[DFT (r2SCAN)] CuCN (P6mm), (11-20)-plane biaxial strain: +1.2% (remark: doubtful): electron effective mass = 0.36 m_e
[DFT (r2SCAN)] Na3NbSe2Te2 (Fmm2): electron effective mass = 1.02 m_e
[HSE12s] Pb3O4 (Pbam), +1% biaxial (001) strain at constant perpendicular cell length: electron effective mass = 0.48 m_e
[non-SCC DFTB+LJ (tight binding)] monoclinic benzene (C6H6) (P21/c), at a pressure of 4 GPa (remark: doubtful): electron effective mass = 7.51 m_e
[DFT (r2SCAN)] Ge-III: electron effective mass = 0.10 m_e; vs measured: Ge (Fd-3m): electron mass 0.08 m_e (smallest effective mass)
[rSCAN] Al2SSe2 (I41md), -1.2% uniaxial strain parallel to [110]: electron effective mass = 0.41 m_e
[r2SCAN+D3(BJ)] C6H6N2O4S (Cc) (remark: doubtful): electron effective mass = 5.44 m_e
[TASK] MgAl2O4 spinel: electron effective mass = 0.43 m_e